Computed values

compound	case	functional	remark	¹⁷⁷Hf A-tensor eigenvalue of smallest magnitude [MHz]	principal component of A(¹⁷⁷Hf) with the second-largest magnitude [MHz]	hafnium-177 hyperfine interaction tensor eigenvalue farthest from zero [MHz]
monoclinic HfO₂	Ti_Hf-V_O associate, charge +1, spin 1/2, on the O site with 3 Hf at a mean 2.08 Å, about C1 symmetry, nucleus: Hf with 7 O at 2.04 to 2.24 Å, 3.43 Å from the atom with the most spin	HSE06	hardly checked against measurements for such a metal; the isotropic part lacks core polarization	5.41	5.72	6.30